BaSn₂ in I4₁/amd was studied in r2SCAN, where its plasma energy ħω_p equals 2.92 eV, its square root of the mean-square Fermi velocity equals 5.12 ×10⁵ m/s, its ρ_0λ product equals 31.1 ×10⁻¹⁶ Ω m², its ω_p,min equals 2.35 eV, its largest principal plasma frequency equals 3.16 eV and its resistivity × MFP along the best axis equals 27.1 ×10⁻¹⁶ Ω m².

Sr₂ScPt₃Ge₄ in P4̄m2 was studied in r2SCAN, where its plasma energy ħω_p equals 3.99 eV, its square root of the mean-square Fermi velocity equals 5.26 ×10⁵ m/s, its ρ_0λ product equals 17.2 ×10⁻¹⁶ Ω m², its ω_p,min equals 2.84 eV, its largest principal plasma frequency equals 4.45 eV and its resistivity × MFP along the best axis equals 13.8 ×10⁻¹⁶ Ω m².

Ni₄Rh₃Zn in I4/mmm was studied in r2SCAN, where its plasma energy ħω_p equals 4.37 eV, its square root of the mean-square Fermi velocity equals 3.30 ×10⁵ m/s, its ρ_0λ product equals 10.2 ×10⁻¹⁶ Ω m², its ω_p,min equals 3.42 eV, its largest principal plasma frequency equals 4.77 eV and its resistivity × MFP along the best axis equals 8.94 ×10⁻¹⁶ Ω m².

Within r2SCAN, D8₈ Mn₅Si₃ is found to have a plasma energy ħω_p of 3.26 eV, a square root of the mean-square Fermi velocity of 3.87 ×10⁵ m/s, a ρ_0λ product of 19.8 ×10⁻¹⁶ Ω m², an ω_p,min of 3.01 eV, a largest principal plasma frequency of 3.71 eV and a resistivity × MFP along the best axis of 14.9 ×10⁻¹⁶ Ω m².

MgCuAu₆ in P4/mmm was studied in r2SCAN, where its plasma energy ħω_p equals 7.40 eV, its square root of the mean-square Fermi velocity equals 11.0 ×10⁵ m/s, its ρ_0λ product equals 10.2 ×10⁻¹⁶ Ω m², its ω_p,min equals 7.40 eV, its largest principal plasma frequency equals 7.42 eV and its resistivity × MFP along the best axis equals 10.2 ×10⁻¹⁶ Ω m².

Na₃Ce₂HfS₆ in C2/m was studied in r2SCAN, where its plasma energy ħω_p equals 1.38 eV, its square root of the mean-square Fermi velocity equals 1.94 ×10⁵ m/s, its ρ_0λ product equals 53.1 ×10⁻¹⁶ Ω m², its ω_p,min equals 1.08 eV, its largest principal plasma frequency equals 1.55 eV and its resistivity × MFP along the best axis equals 43.2 ×10⁻¹⁶ Ω m².

La3Pt2 in R-3m was studied in r²SCAN+rVV10, where its plasma energy ħω_p equals 3.31 eV, its square root of the mean-square Fermi velocity equals 3.92 ×10⁵ m/s, its ρ_0λ product equals 19.0 ×10⁻¹⁶ Ω m², its ω_p,min equals 2.76 eV, its largest principal plasma frequency equals 3.55 eV and its resistivity × MFP along the best axis equals 16.9 ×10⁻¹⁶ Ω m².

Within r2SCAN, TiPdIn in Cmcm is found to have a plasma energy ħω_p of 2.71 eV, a square root of the mean-square Fermi velocity of 2.99 ×10⁵ m/s, a ρ_0λ product of 21.7 ×10⁻¹⁶ Ω m², an ω_p,min of 2.14 eV, a largest principal plasma frequency of 3.11 eV and a resistivity × MFP along the best axis of 18.1 ×10⁻¹⁶ Ω m².

ZrTi5N6 in C2/m was studied in r2SCAN, where its plasma energy ħω_p equals 6.58 eV, its square root of the mean-square Fermi velocity equals 6.35 ×10⁵ m/s, its ρ_0λ product equals 7.54 ×10⁻¹⁶ Ω m², its ω_p,min equals 6.28 eV, its largest principal plasma frequency equals 6.75 eV and its resistivity × MFP along the best axis equals 7.19 ×10⁻¹⁶ Ω m².

ZrRh₃Si₂ in C2/m was studied in r2SCAN, where its plasma energy ħω_p equals 2.62 eV, its square root of the mean-square Fermi velocity equals 2.85 ×10⁵ m/s, its ρ_0λ product equals 22.2 ×10⁻¹⁶ Ω m², its ω_p,min equals 1.80 eV, its largest principal plasma frequency equals 3.04 eV and its resistivity × MFP along the best axis equals 16.7 ×10⁻¹⁶ Ω m².

Within r2SCAN, NbVAl₆ in P4/mmm is found to have a plasma energy ħω_p of 1.37 eV, a square root of the mean-square Fermi velocity of 2.52 ×10⁵ m/s, a ρ_0λ product of 83.7 ×10⁻¹⁶ Ω m², an ω_p,min of 1.31 eV, a largest principal plasma frequency of 1.49 eV and a resistivity × MFP along the best axis of 64.5 ×10⁻¹⁶ Ω m².

Within r2SCAN, Mg₅ZrPd₆ in Immm is found to have a plasma energy ħω_p of 4.69 eV, a square root of the mean-square Fermi velocity of 5.63 ×10⁵ m/s, a ρ_0λ product of 13.7 ×10⁻¹⁶ Ω m², an ω_p,min of 4.27 eV, a largest principal plasma frequency of 5.29 eV and a resistivity × MFP along the best axis of 11.4 ×10⁻¹⁶ Ω m².

Within r2SCAN, LaNb2Ga4 in I4/mmm is found to have a plasma energy ħω_p of 3.12 eV, a square root of the mean-square Fermi velocity of 3.55 ×10⁵ m/s, a ρ_0λ product of 19.7 ×10⁻¹⁶ Ω m², an ω_p,min of 2.67 eV, a largest principal plasma frequency of 3.85 eV and a resistivity × MFP along the best axis of 14.4 ×10⁻¹⁶ Ω m².

Zr₂NbGa in P4/mmm was studied in r2SCAN, where its plasma energy ħω_p equals 3.87 eV, its square root of the mean-square Fermi velocity equals 3.88 ×10⁵ m/s, its ρ_0λ product equals 13.7 ×10⁻¹⁶ Ω m², its ω_p,min equals 3.51 eV, its largest principal plasma frequency equals 4.51 eV and its resistivity × MFP along the best axis equals 10.2 ×10⁻¹⁶ Ω m².

Sr₂Pd₆CuGe in C2/m was studied in r2SCAN, where its plasma energy ħω_p equals 3.71 eV, its square root of the mean-square Fermi velocity equals 5.70 ×10⁵ m/s, its ρ_0λ product equals 21.0 ×10⁻¹⁶ Ω m², its ω_p,min equals 3.36 eV, its largest principal plasma frequency equals 4.08 eV and its resistivity × MFP along the best axis equals 17.1 ×10⁻¹⁶ Ω m².

Within r2SCAN, Sc₁₁Co₄Al₉ in Cmmm is found to have a plasma energy ħω_p of 2.36 eV, a square root of the mean-square Fermi velocity of 2.91 ×10⁵ m/s, a ρ_0λ product of 29.9 ×10⁻¹⁶ Ω m², an ω_p,min of 1.02 eV, a largest principal plasma frequency of 3.48 eV and a resistivity × MFP along the best axis of 15.6 ×10⁻¹⁶ Ω m².

Y₈CuAl₃ in P6₃mc was studied in r2SCAN, where its plasma energy ħω_p equals 1.77 eV, its square root of the mean-square Fermi velocity equals 1.77 ×10⁵ m/s, its ρ_0λ product equals 30.3 ×10⁻¹⁶ Ω m², its ω_p,min equals 1.44 eV, its largest principal plasma frequency equals 2.28 eV and its resistivity × MFP along the best axis equals 18.5 ×10⁻¹⁶ Ω m².

Within r2SCAN, Ca₂RhCuSn₄ in Amm2 is found to have a plasma energy ħω_p of 4.23 eV, a square root of the mean-square Fermi velocity of 6.78 ×10⁵ m/s, a ρ_0λ product of 19.5 ×10⁻¹⁶ Ω m², an ω_p,min of 3.91 eV, a largest principal plasma frequency of 4.52 eV and a resistivity × MFP along the best axis of 17.8 ×10⁻¹⁶ Ω m².

Sr₂Au₄InSi₃ in P4̄m2 was studied in r2SCAN, where its plasma energy ħω_p equals 5.33 eV, its square root of the mean-square Fermi velocity equals 7.72 ×10⁵ m/s, its ρ_0λ product equals 13.9 ×10⁻¹⁶ Ω m², its ω_p,min equals 4.95 eV, its largest principal plasma frequency equals 5.52 eV and its resistivity × MFP along the best axis equals 12.8 ×10⁻¹⁶ Ω m².

Within r2SCAN, RhInSn2 in Cmcm is found to have a plasma energy ħω_p of 3.68 eV, a square root of the mean-square Fermi velocity of 5.52 ×10⁵ m/s, a ρ_0λ product of 22.6 ×10⁻¹⁶ Ω m², an ω_p,min of 3.34 eV, a largest principal plasma frequency of 4.14 eV and a resistivity × MFP along the best axis of 19.7 ×10⁻¹⁶ Ω m².

Sc₂Ni₂In in P4/mbm was studied in r2SCAN, where its plasma energy ħω_p equals 3.35 eV, its square root of the mean-square Fermi velocity equals 3.85 ×10⁵ m/s, its ρ_0λ product equals 18.5 ×10⁻¹⁶ Ω m², its ω_p,min equals 2.67 eV, its largest principal plasma frequency equals 4.40 eV and its resistivity × MFP along the best axis equals 12.0 ×10⁻¹⁶ Ω m².

MoNi2Pd5 in Pbam was studied in r2SCAN, where its plasma energy ħω_p equals 3.28 eV, its square root of the mean-square Fermi velocity equals 2.70 ×10⁵ m/s, its ρ_0λ product equals 15.4 ×10⁻¹⁶ Ω m², its ω_p,min equals 2.42 eV, its largest principal plasma frequency equals 3.99 eV and its resistivity × MFP along the best axis equals 11.8 ×10⁻¹⁶ Ω m².

VPt₂Ag in P4/mmm was studied in r2SCAN, where its plasma energy ħω_p equals 5.06 eV, its square root of the mean-square Fermi velocity equals 4.57 ×10⁵ m/s, its ρ_0λ product equals 9.51 ×10⁻¹⁶ Ω m², its ω_p,min equals 3.81 eV, its largest principal plasma frequency equals 5.59 eV and its resistivity × MFP along the best axis equals 8.03 ×10⁻¹⁶ Ω m².

Within r2SCAN, ScRh₆Ge₄ in P6̄m2 is found to have a plasma energy ħω_p of 2.96 eV, a square root of the mean-square Fermi velocity of 3.80 ×10⁵ m/s, a ρ_0λ product of 23.4 ×10⁻¹⁶ Ω m², an ω_p,min of 2.69 eV, a largest principal plasma frequency of 3.44 eV and a resistivity × MFP along the best axis of 18.7 ×10⁻¹⁶ Ω m².

Within r²SCAN+rVV10, PtTe₂Br in C2/m is found to have a plasma energy ħω_p of 4.04 eV, a square root of the mean-square Fermi velocity of 6.46 ×10⁵ m/s, a ρ_0λ product of 20.4 ×10⁻¹⁶ Ω m², an ω_p,min of 3.50 eV, a largest principal plasma frequency of 4.32 eV and a resistivity × MFP along the best axis of 18.1 ×10⁻¹⁶ Ω m².

Within r2SCAN, CaMg₃Sn₂ in C2/m is found to have a plasma energy ħω_p of 2.63 eV, a square root of the mean-square Fermi velocity of 5.13 ×10⁵ m/s, a ρ_0λ product of 39.0 ×10⁻¹⁶ Ω m², an ω_p,min of 0.97 eV, a largest principal plasma frequency of 3.51 eV and a resistivity × MFP along the best axis of 23.2 ×10⁻¹⁶ Ω m².

Within r2SCAN, Ca₂AuGe₂Si in Fmmm is found to have a plasma energy ħω_p of 2.05 eV, a square root of the mean-square Fermi velocity of 5.07 ×10⁵ m/s, a ρ_0λ product of 61.4 ×10⁻¹⁶ Ω m², an ω_p,min of 1.64 eV, a largest principal plasma frequency of 2.23 eV and a resistivity × MFP along the best axis of 49.4 ×10⁻¹⁶ Ω m².

Within r2SCAN, SrAu₃Zn₂ in Cmcm is found to have a plasma energy ħω_p of 4.18 eV, a square root of the mean-square Fermi velocity of 6.88 ×10⁵ m/s, a ρ_0λ product of 20.8 ×10⁻¹⁶ Ω m², an ω_p,min of 3.40 eV, a largest principal plasma frequency of 4.98 eV and a resistivity × MFP along the best axis of 15.2 ×10⁻¹⁶ Ω m².

Within r²SCAN+rVV10, TiNbSe₄ in P2/m is found to have a plasma energy ħω_p of 3.36 eV, a square root of the mean-square Fermi velocity of 4.79 ×10⁵ m/s, a ρ_0λ product of 21.3 ×10⁻¹⁶ Ω m², an ω_p,min of 1.23 eV, a largest principal plasma frequency of 4.18 eV and a resistivity × MFP along the best axis of 13.8 ×10⁻¹⁶ Ω m².

La2Pd4Zn3Sn in P-4m2 was studied in r2SCAN, where its plasma energy ħω_p equals 4.04 eV, its square root of the mean-square Fermi velocity equals 4.66 ×10⁵ m/s, its ρ_0λ product equals 15.4 ×10⁻¹⁶ Ω m², its ω_p,min equals 2.66 eV, its largest principal plasma frequency equals 4.58 eV and its resistivity × MFP along the best axis equals 12.0 ×10⁻¹⁶ Ω m².

Within r2SCAN, Sc₃AgC in I4/mcm is found to have a plasma energy ħω_p of 2.35 eV, a square root of the mean-square Fermi velocity of 1.97 ×10⁵ m/s, a ρ_0λ product of 21.4 ×10⁻¹⁶ Ω m², an ω_p,min of 2.23 eV, a largest principal plasma frequency of 2.40 eV and a resistivity × MFP along the best axis of 20.4 ×10⁻¹⁶ Ω m².

Within r2SCAN, La₅NiAu₂ in Pbam is found to have a plasma energy ħω_p of 2.02 eV, a square root of the mean-square Fermi velocity of 1.95 ×10⁵ m/s, a ρ_0λ product of 26.0 ×10⁻¹⁶ Ω m², an ω_p,min of 1.60 eV, a largest principal plasma frequency of 2.65 eV and a resistivity × MFP along the best axis of 16.7 ×10⁻¹⁶ Ω m².